With PET-OMAD-S (machine-learned potential), we obtain for rhombohedral Ga5In2As6Sb [R3m, No. 160] an incompressibility of 57 GPa. Calculations on monoclinic Ga2AuCu3Ca4 [Cm, No. 8] with DFT-PBEsol yield an incompressibility of 60 GPa. With DFT-PBEsol, we obtain for TaMo8 [I4/mmm] an incompressibility of 274 GPa. With DFT-PBEsol, we obtain for rhombohedral PbSrCl4 [R-3m, No. 166] (1 + 1 superlattice) an incompressibility of 41 GPa. With PET-OMAD-S (machine-learned potential), we obtain for tetragonal Mg2CaH6 [P4/mmm, No. 123] an incompressibility of 44 GPa. With PET-MAD-S 1.6+D3(BJ) (machine-learned potential), we obtain for orthorhombic Cd2ZnTe3 [Cmc21, No. 36] an incompressibility of 43 GPa. Calculations on HfCoNiSi3 [R3m] with PET-OMat-S (machine-learned potential) yield an incompressibility of 149 GPa. Calculations on Ca6SnS8 [Fm-3m] with DFT-PBEsol yield an incompressibility of 53 GPa. Calculations on orthorhombic CdCaBaAs2 [Cmc21, No. 36] with PET-MAD-S 1.6 (machine-learned potential) yield an incompressibility of 43 GPa. With PET-OMAD-S (machine-learned potential), we obtain for trigonal VW3Hf2C6 [P3m1, No. 156] an incompressibility of 289 GPa. Calculations on tetragonal Sn3Si7 [I-4m2, No. 119] with MACE-MPA-0 (machine-learned potential) yield an incompressibility of 73 GPa. Calculations on tetragonal SnAg2MgS4 [I-4, No. 82] with DFT (r2SCAN) yield an incompressibility of 57 GPa. Calculations on orthorhombic Mo2AsP [Pmn21, No. 31] with PET-MAD-S 1.6 (machine-learned potential) yield an incompressibility of 172 GPa. Calculations on Rb2GeSeTe [P21/m] with PET-OMat-S (machine-learned potential) yield an incompressibility of 10 GPa. With SevenNet-l3i5 (machine-learned potential), we obtain for tetragonal CdAg5Sr [I-4m2, No. 119] an incompressibility of 60 GPa. Calculations on orthorhombic Ru4Ca2Ge2AsP [Amm2, No. 38] with hybrid DFT (HSE06) yield an incompressibility of 119 GPa. Calculations on Hg3ZnS3Se [P3m1] with Stillinger-Weber (force field) yield an incompressibility of 73 GPa. Calculations on tetragonal Al4PAs2Sb [P-42m, No. 111] with DFT (r2SCAN) yield an incompressibility of 73 GPa. Calculations on monoclinic HgLiI3 [C2/m, No. 12] with DFT-PBEsol yield an incompressibility of 16 GPa. Calculations on cubic Rh3IrTi4Sb4 [P-43m, No. 215] with PET-OMAD-S (machine-learned potential) yield an incompressibility of 135 GPa. With DFT-PBEsol, we obtain for hexagonal ZnLiLa2Si2 [P-6m2, No. 187] an incompressibility of 70 GPa. With DFT-PBEsol, we obtain for MgCd3HgSe5 [R3m] an incompressibility of 51 GPa. With DFT-PBEsol, we obtain for tetragonal Pd3Sc2Mg [P4/mmm, No. 123] an incompressibility of 114 GPa. Calculations on BaNbNiAs2 [I-4m2] with MACE-MPA-0 (machine-learned potential) yield an incompressibility of 82 GPa. Calculations on TaNb3Mo4 [Pmmm] with DFT-PBEsol yield an incompressibility of 237 GPa. With PET-MAD-S 1.6 (machine-learned potential), we obtain for monoclinic Ti4Sc2C3 [C2/m, No. 12] an incompressibility of 114 GPa. With PET-MAD-S 1.6 (machine-learned potential), we obtain for cubic Zn4SiGeO8 [F-43m, No. 216] an incompressibility of 194 GPa. With SevenNet-0 (machine-learned potential), we obtain for orthorhombic CuPt2Co [Pmmm, No. 47] an incompressibility of 197 GPa. Calculations on tetragonal PtSr2Se [P4/mmm, No. 123] with PET-MAD-S 1.6 (machine-learned potential) yield an incompressibility of 44 GPa. Calculations on rhombohedral TaCu3S3Te [R3m, No. 160] with DFT (LDA) yield an incompressibility of 50 GPa. With hybrid DFT (HSE06), we obtain for monoclinic NbTaCd4N6 [C2, No. 5] an incompressibility of 123 GPa. With optB88-vdW, we obtain for rhombohedral Zn2PdBa [R-3m, No. 166] an incompressibility of 57 GPa.